## amorphous SiO2 with a surface OH density of 4.1 nm⁻², loss peak (mostly the O-H stretch of OH bonded to Hf and Si) in the infrared difference spectrum (after less before, reacting groups only, field normal to the surface, 20 cm-1 line width) of the step O-H* + O-Hf(OMe)3* → (O)2Hf(OMe)2* + MeOH (earlier: Hf(OMe)4 monomer binds at O-H and loses OMe as MeOH), slab model with a cell area of 1.5 nm²
r²SCAN+rVV10 results
remark: not checked against measurements; one small patch, and a learned potential made the glass; the product may have lower forms
loss of infrared intensity per cell, expressed as that of a single line of equal height: 5.1 km/mol

## β-Si3N4(0001) functionalized with NH2 at 6.0/nm² and NH at 6.0/nm², loss peak (mostly the N-H stretch of weakly hydrogen-bonded NH bonded to two Si) in the infrared difference spectrum (after less before, reacting groups only, field normal to the surface, 20 cm-1 line width) of the step N-H* + N-HfCl3* → (N)2HfCl2* + HCl (earlier: HfCl4 binds at N-H and loses Cl as HCl), slab model with a cell area of 1.5 nm²
r²SCAN+rVV10 results
remark: not checked against measurements; the product may have lower forms
loss of infrared intensity per cell, expressed as that of a single line of equal height: 7.4 km/mol

## Si(110) covered with hydrogen except at the reacting site, loss peak (mostly the Si-H stretch of SiH bonded to three Si; the lower in wavenumber of 2 such) in the infrared difference spectrum (after less before, reacting groups only, field normal to the surface, 20 cm-1 line width) of the step SiCl4(g) → SiCl3* + Cl* (at two bonded surface atoms (bare Si and bare Si)), slab model with a cell area of 1.3 nm²
r²SCAN+rVV10 results
remark: not checked against measurements; the product may have lower forms
loss of infrared intensity per cell, expressed as that of a single line of equal height: 19 km/mol

## hydroxylated hexagonal La2O3(0001), with 10.0 OH per nm², loss peak (mostly the O-H stretch of OH bonded to three La) in the infrared difference spectrum (after less before, reacting groups only, field normal to the surface, 20 cm-1 line width) of the step O-H* + HfCl4 → O-HfCl3* + HCl, 1.2 nm² cell
r²SCAN+rVV10 results
remark: not checked against measurements; one of several forms of this termination; the product may have lower forms
loss of infrared intensity per cell, expressed as that of a single line of equal height: 12 km/mol

## one-third dissociated H2S monolayer on zinc-blende ZnS(110) (one molecule per surface Zn, fragments SH and H), loss peak (mostly the S-H stretch of weakly hydrogen-bonded SH2 bonded to Zn; the higher in wavenumber of 2 such) in the infrared difference spectrum (after less before, reacting groups only, field normal to the surface, 20 cm-1 line width) of the step S-H* + SiMe3(NMe2) → S-SiMe3* + HNMe2, slab model with a cell area of 1.2 nm²
r²SCAN+rVV10 results
remark: not checked against measurements; the product may have lower forms
loss of infrared intensity per cell, expressed as that of a single line of equal height: 16 km/mol

## pristine Mo(110), loss peak (mostly the C-H stretch of CH3 bonded to N; the higher in wavenumber of 2 such) in the infrared difference spectrum (after less before, reacting groups only, field normal to the surface, 20 cm-1 line width) of the step NMe2* + H* → HNMe2 (earlier: HNMe2 dissociates at a bond to H), slab model with a cell area of 1.1 nm²
r²SCAN+rVV10 results
remark: not checked against measurements; the product may have lower forms
loss of infrared intensity per cell, expressed as that of a single line of equal height: 66 km/mol